DFT results

CoCrSbO6 (No. 102) was studied in r2SCAN+U, where its mean Co on-site force constant equals 429 N/m, its mean Cr on-site force constant equals 404 N/m, its mean Sb on-site force constant equals 522 N/m and its mean O on-site force constant equals 259 N/m.
Within r2SCAN, lithium tellurate (No. 91) is found to have a mean Li on-site force constant of 64 N/m, a mean Te on-site force constant of 765 N/m and a mean O on-site force constant of 240 N/m.
BaLa2PtO5 (No. 127) was studied in r2SCAN, where its mean Ba on-site force constant equals 64 N/m, its mean La on-site force constant equals 196 N/m, its mean Pt on-site force constant equals 420 N/m and its mean O on-site force constant equals 150 N/m.
Within r2SCAN, Na2PtS2 (No. 36) is found to have a mean Na on-site force constant of 33 N/m, a mean Pt on-site force constant of 234 N/m and a mean S on-site force constant of 137 N/m.
Li2ZnGeO4 (Pc) was studied in r2SCAN, where its mean Li on-site force constant equals 77 N/m, its mean Zn on-site force constant equals 190 N/m, its mean Ge on-site force constant equals 592 N/m and its mean O on-site force constant equals 246 N/m.
Cu2GaAlO4 (No. 164) was studied in r2SCAN, where its mean Cu on-site force constant equals 170 N/m, its mean Ga on-site force constant equals 315 N/m, its mean Al on-site force constant equals 296 N/m and its mean O on-site force constant equals 272 N/m.
BaRh2Ge4S6 (No. 61) was studied in r2SCAN, where its mean Ba on-site force constant equals 56 N/m, its mean Rh on-site force constant equals 268 N/m, its mean Ge on-site force constant equals 195 N/m and its mean S on-site force constant equals 140 N/m.
Ba3Zr2MoO9 (No. 12) was studied in r2SCAN+U, where its mean Ba on-site force constant equals 96 N/m, its mean Zr on-site force constant equals 349 N/m, its mean Mo on-site force constant equals 414 N/m and its mean O on-site force constant equals 162 N/m.
NH4FeBr3 (No. 1) was studied in r2SCAN+U+rVV10, where its mean N on-site force constant equals 1028 N/m, its mean H on-site force constant equals 258 N/m, its mean Fe on-site force constant equals 83 N/m and its mean Br on-site force constant equals 57 N/m.
Within r2SCAN+rVV10, ordered Cd0.25Zn0.75Se (No. 115) is found to have a mean Cd on-site force constant of 99 N/m, a mean Zn on-site force constant of 99 N/m and a mean Se on-site force constant of 138 N/m.
Within r2SCAN+rVV10, ordered MgTe0.75S0.25 (No. 25) is found to have a mean Mg on-site force constant of 87 N/m, a mean Te on-site force constant of 99 N/m and a mean S on-site force constant of 104 N/m.
Within r2SCAN, HfAuGa (No. 216) is found to have a mean Hf on-site force constant of 197 N/m, a mean Au on-site force constant of 196 N/m and a mean Ga on-site force constant of 111 N/m.
Within r2SCAN, Cu2Mg(PO4)2 (P1) is found to have a mean Cu on-site force constant of 196 N/m, a mean Mg on-site force constant of 173 N/m, a mean P on-site force constant of 977 N/m and a mean O on-site force constant of 348 N/m.
Within r2SCAN+rVV10, CsSnSe3 (P-1) is found to have a mean Cs on-site force constant of 25 N/m, a mean Sn on-site force constant of 176 N/m and a mean Se on-site force constant of 99 N/m.
α-germanium selenide (No. 62) was studied in r2SCAN+rVV10, where its mean Ge on-site force constant equals 91 N/m and its mean Se on-site force constant equals 104 N/m.
Within r2SCAN, Sr6GaRu2O12 (No. 12) is found to have a mean Sr on-site force constant of 108 N/m, a mean Ga on-site force constant of 245 N/m, a mean Ru on-site force constant of 532 N/m and a mean O on-site force constant of 156 N/m.